Calculated properties

F/Cu(111) with 18.2 F atoms nm⁻² adsorbed on the originally clean surface, removal of one surface atom as CuF2(g), 0.66 nm² cell by r2SCAN+rVV10 (remark: not checked against measurements; a rebuilt layer, which a real surface needn't reach; an upper bound) => ΔE_removal at the most favorable site found, with any ligands drawn from the surface 3.51 eV
hydroxylated anatase TiO2 (001) surface, terminal OH density 4.7 nm⁻², following replacement of 4.7 OH nm⁻² by Br, removal of one surface atom as TiBr4(g), 1.28 nm² cell by RPBE//r2SCAN+rVV10 (remark: not checked against measurements; an upper bound) => ΔE_removal at the most favorable site found, with any ligands drawn from the surface 3.16 eV
initially bare (10-10)-oriented GaN after a surface uptake of 3.0 × 10¹⁴ HCl/cm², removal of one surface atom as GaCl3(g), 0.99 nm² cell by RPBE//r2SCAN+rVV10 (remark: not checked against measurements; an upper bound) => ΔE_removal at the most favorable site found, with any ligands drawn from the surface 4.78 eV
H-adsorbed Si(111) (θ = 3.9 H/nm², clean starting surface: 2×2 with adatoms and rest atoms), removal of one surface atom as SiH2(g), 1.53 nm² cell by HSE06//r2SCAN+rVV10 (remark: not checked against measurements; an upper bound) => ΔE_removal at the most favorable site found, with any ligands drawn from the surface 4.90 eV
AlN(10-10), with one NH2 on each top Al and one H on each top N, after adsorbing 4.3 HF per nm², removal of one surface atom as NH3(g), 0.93 nm² cell by HSE06//r2SCAN+rVV10 (remark: not checked against measurements; an upper bound) => ΔE_removal at the most favorable site found, with any ligands drawn from the surface 0.35 eV
O/Al(110) with 6.7 O atoms nm⁻² adsorbed on the originally clean surface, removal of one surface atom as Al(g), 0.90 nm² cell by RPBE//r2SCAN+rVV10 (remark: not checked against measurements; a rebuilt layer, which a real surface needn't reach; an upper bound) => ΔE_removal at the most favorable site found, with any ligands drawn from the surface 4.04 eV
monolayer MoS2, after replacing 8.6 S per nm² by O, removal of one surface atom as MoO3(g), 1.40 nm² cell by RPBE//r2SCAN+rVV10 (remark: not checked against measurements; an upper bound; its electronic state is in doubt) => ΔE_removal at the most favorable site found, with any ligands drawn from the surface 8.53 eV
restructured surface of fluorine-containing amorphous SiO2 following exchange of 0.7 oxygen atoms per nm² for 2 F apiece, removal of one surface atom as SiF4(g), 1.45 nm² cell by RPBE//r2SCAN+rVV10 (remark: not checked against measurements; an upper bound; one patch of a glass that a learned potential made) => ΔE_removal at the most favorable site found, with any ligands drawn from the surface 3.35 eV
InP (110) surface, bare before adsorption, with 8.2 × 10¹⁴ F atoms/cm² adsorbed, removal of one surface atom as PF3(g), 1.47 nm² cell by HSE06//r2SCAN+rVV10 (remark: not checked against measurements; a rebuilt layer, which a real surface needn't reach; an upper bound) => ΔE_removal at the most favorable site found, with any ligands drawn from the surface 1.03 eV
initially bare TiN(111), ending in Ti, after replacing 6.5 N per nm² by 3 Cl each, removal of one surface atom as TiCl(g), 0.93 nm² cell by RPBE//r2SCAN+rVV10 (remark: not checked against measurements; a rebuilt layer, which a real surface needn't reach; an upper bound; r2SCAN+rVV10's magnetism here may be an artefact; the slab may be too thin) => ΔE_removal at the most favorable site found, with any ligands drawn from the surface 3.75 eV
initially bare Mo(110), after adsorbing 10.7 Cl per nm², removal of one surface atom as MoCl(g), 0.84 nm² cell by r2SCAN+rVV10 (remark: not checked against measurements; an upper bound) => ΔE_removal at the most favorable site found, with any ligands drawn from the surface 6.05 eV
wurtzite ZnO(0001) hydroxylated with 5.6 bridging OH per nm², after adsorption of 3.7 HF per nm², removal of one surface atom as H2O(g), 1.08 nm² cell by r2SCAN+rVV10 (remark: not checked against measurements; a rebuilt layer, which a real surface needn't reach; an upper bound; the polar slab has an unscreened field) => ΔE_removal at the most favorable site found, with any ligands drawn from the surface 1.46 eV
S/Ru(0001) with 1.3 S atoms nm⁻² adsorbed on the originally clean surface, removal of one surface atom as Ru(g), 0.76 nm² cell by rev-vdW-DF2//r2SCAN+rVV10 (remark: not checked against measurements; an upper bound) => ΔE_removal at the most favorable site found, with any ligands drawn from the surface 9.04 eV
originally adsorbate-free bixbyite In2O3(111) following oxygen-to-fluorine exchange (3.4 O removed per nm², 2 F added per O removed), removal of one surface atom as InF3(g), 1.78 nm² cell by HSE06//r2SCAN+rVV10 (remark: not checked against measurements; a rebuilt layer, which a real surface needn't reach; an upper bound) => ΔE_removal at the most favorable site found, with any ligands drawn from the surface 4.99 eV
RuAl (110) surface, bare before adsorption, with 16.0 × 10¹⁴ N atoms/cm² adsorbed, removal of one surface atom as Ru(g), 1.00 nm² cell by r2SCAN+rVV10 (remark: not checked against measurements; a rebuilt layer, which a real surface needn't reach; an upper bound; r2SCAN+rVV10's magnetism here may be an artefact) => ΔE_removal at the most favorable site found, with any ligands drawn from the surface 7.16 eV
Cl/W(110) with 14.2 Cl atoms nm⁻² adsorbed on the originally clean surface, removal of one surface atom as WCl4(g), 0.85 nm² cell by RPBE//r2SCAN+rVV10 (remark: not checked against measurements; a rebuilt layer, which a real surface needn't reach; an upper bound) => ΔE_removal at the most favorable site found, with any ligands drawn from the surface -0.18 eV